Calculated properties

Calculations on a Zn atom (bonded to 3 O; to 4 O without the defect; 2.73 Å from the defect) at an O vacancy holding one H (charge -1; as H on metal; the missing O was bonded to 1 Ga and 3 Zn; nearest metals Ga at 1.6 Å, Zn at 1.8 Å, Zn at 2.1 Å, Zn at 2.7 Å and Ga at 3.2 Å) in amorphous Ga-Zn-O with Ga:Zn = 1:5 with HSE06 on r²SCAN geometries (remark: such values missed their lab check; a learned potential made the glass; metals trap two of the electrons, and in HSE06 such forms are almost never as stable as charge +1) yield a C_Q(⁶⁷Zn) of 58.9 MHz.